First-principles data

HSE06 predicts that a W substitutional on Mg in Mg3N2 (magnesium nitride) (space group #206) (sublattice concentration 1/24) has an a-axis length of 9.966 Å, a mean distance between the dopant and its 4 nearest neighbours of 2.186 Å and a per-atom volume change ΔV/V_0 of 1.367 %. r²SCAN predicts that a Be substitutional on Ru in Ru-Al compound RuAl2 (space group #70) (sublattice concentration 1/8) has an a-axis length of 4.692 Å, a lattice parameter b of 7.983 Å, a c-axis lattice parameter of 8.834 Å, a mean distance between the dopant and its 10 nearest neighbours of 2.641 Å and a per-atom volume change ΔV/V_0 of 0.312 %.